Q: What does VASP (PBE, rigid bands) give for Br|Ge1Si1|Br at −1% strain with 5×10¹² electrons per cm²?
A: The electric-field-induced band gap shift is 42 meV and the CET is 1.50 nm.